Q: What does HSE06 on r2SCAN geometries give for an In atom (bonded to 5 O; 3.66 Å from the defect) at an O vacancy holding one H (charge +1; as H on metal; the missing O was bonded to 3 In and 1 Zn; nearest metals In at 2.3 Å, In at 2.4 Å, In at 2.4 Å, Zn at 2.7 Å and In at 2.9 Å) in amorphous oxide of In and Zn in the atomic ratio 2:1 (remark: such values missed their lab check, which had only other elements; a learned potential made the glass; the structure isn't a minimum in HSE06; includes a lasting rearrangement of the glass; the sign means little, as η is near 1)?
A: The indium-115 quadrupolar coupling C_Q is 101 MHz.

Task: estimate the result of a mean-field microkinetic model on RPBE//rev-vdW-DF2 (worse than guessing on published processes) for molybdenum thermal ALD on Mo(110), metal precursor Mo(C$_{6}$H$_{6}$)(CO)$_{3}$, co-reactant 1,3-C6H8 (1,3-cyclohexadiene) (doses: 10 Pa for 2 s then 100 Pa for 10 s, with 5 s purges, chd: 1,3-cyclohexadiene) (remark: this model missed its lab check; the model has no sink for the precursor's carbon, so any that stays limits growth; self-limited growth, with solid Mo2C favoured; the precursor alone deposits more if its residues can form a compound; not yet steady; growth that counts as self-limited may still rise with the dose).
Answer: net growth per cycle of molybdenum at a deposition temperature of 200 °C 4.5 atoms/nm²

Q: What does r2SCAN-D4/SMD//B3LYP-D4 give for Cd–Se bond oxidation in Cd(OH)(H$_{2}$O)$_{2}$-SeH (CdSe cluster model) by aqueous H$_{2}$O$_{2}$ (3 further explicit waters, etchant at 1 mol/L, a second alternative to the lowest path found, multistep oxidation) (remark: this method missed its lab check; the vibrations don't confirm a saddle; the metal has fewer neighbors than in many solids, so may react far more easily than its film; the metal may hold too few waters; ωB97M-V's barriers on metals are below measured ones)?
A: The Gibbs free energy barrier at 25 °C (largest rise from the reactants or any preceding minimum) is 63.7 kJ mol⁻¹.

Q: What does RPBE ΔSCF on r2SCAN+rVV10 geometries give for a surface Pd atom (bonded to 9 Pd, and to Si of the adsorbate; 0.1 Å above the adsorbate-free surface's top heavy atom; one of 3 alike) beside reacted SiCl4 (split into Cl3Si (on Pd) and Cl (on Pd)) on pristine Pd(111) (surface concentration Γ = 0.95 nm⁻²) (remark: its lab check passed, but had no case like this; other products may be lower)?
A: The Pd 3d5/2 BE (vs. E$_{F}$, one-point calibration to experiment) is 335.31 eV and the Pd 3d5/2 core-level shift with respect to the substrate line is 0.22 eV.